SrPtO3 in Pm-3m
functional: DFT-r2SCAN
shear modulus G: 71 GPa
elastic modulus (E): 187 GPa

SnS in Cmc21, (010) slab
functional: r2SCAN+rVV10
ionization energy: 4.83 eV
measured: SnS (Pnma): ionisation energy = 4.71 eV (single crystal, 300 K, XPS)

Ag2Al2Te3Se in C2
functional: r2SCAN+rVV10
calculated density: 5.29 g/cm^3
decomposition energy (negative if stable): 15 meV atom⁻¹
cohesion energy: 3.46 eV per atom

La2Pt4ZnSi3 in P-4m2
functional: DFT-r2SCAN
magnetic moment per atom: 0.00 Bohr magnetons per atom